Calculated properties

| Formula | System | Method | Remark | Quadrupole coupling constant C_Q of ¹¹⁵In [MHz] | Quadrupolar asymmetry parameter ηQ |
|---|---|---|---|---|---|
| low-density amorphous structure of InGaZnO4 at 4.75 grams per cubic centimetre | In atom (neighbours O at 2.07, 2.08, 2.09, 2.26 and 2.49 Å; nearest metal Ga at 3.21 Å; 2.81 Å from the defect) at interstitial H (charge +1; as a hydroxyl; nearest metals In at 2.7 Å, In at 2.8 Å, Zn at 2.9 Å, In at 3.2 Å and In at 3.6 Å) | r2SCAN | such values missed their lab check, which had only other elements; a learned potential made the glass; includes a lasting rearrangement of the glass | 301 | 0.72 |